First-principles data

[r²SCAN+rVV10 with HSE06 band edges] skippenite (Bi2TeSe2), point defect Sn_Bi (remark: further charges may be stable): zero phonon line (electron capture at charge 0) = 0.72 eV, relaxation energy (electron capture at charge 0) = 0.23 eV, mean phonon energy (electron capture at charge 0) = 15 meV, lower bound on the Huang Rhys factor (electron capture at charge 0) = 14.6, classical barrier to nonradiative capture (electron capture at charge 0) = 0.27 eV, emission peak if radiative (electron capture at charge 0) = 0.49 eV